At the HSE06 on r²SCAN geometries level, an O atom (bonded to 1 Ga and 2 Zn; 3.97 Å from the defect) at an O vacancy holding two H (charge +2; as one H on metal and a hydroxyl; the missing O was bonded to 2 In and 1 Ga; nearest metals Ga at 1.9 Å, In at 2.0 Å, In at 2.3 Å, Ga at 3.3 Å and Zn at 3.6 Å) in amorphous InGaZnO4 (cooled at 3 K/ps) (remark: such values missed their lab check; a learned potential made the glass) shows an electric quadrupole coupling constant C_Q of the O-17 nucleus of 4.90 MHz.